Calculated properties

Formula & Symmetry & Theory & Cell volume per atom [Å^3/atom] \\
\hline
tetragonal F6Mn4O & P42/nmc, no. 137 & r²SCAN+U & 12 \\
Sr2InOsO6 & P21/c & HSE06 & 13 \\
tetragonal B4BeCr5 & P4/m, no. 83 & r2SCAN & 8 \\
NiVO4 & C2/m & r²SCAN+U & 11 \\
triclinic CrCu6O8 & P-1, no. 2 & r2SCAN & 10 \\
Ca2VO3 & Immm & r²SCAN+U & 13 \\
FeWO4Cl & P4/nmm & HSE06+D3 & 16 \\
tetragonal Cu3Zn & I4/mmm, no. 139 & r2SCAN & 12 \\